{"compound": "Ga3Te2Se", "system": "2D form, +1.5% biaxial strain in its plane", "method": "GGA-PBE", "remark": "doubtful", "E_vac − E_CBM [eV]": 3.96}
{"compound": "WMo2S6", "system": "sheet, +1.2% biaxial strain in its plane", "method": "TPSS", "E_vac − E_CBM [eV]": 4.49}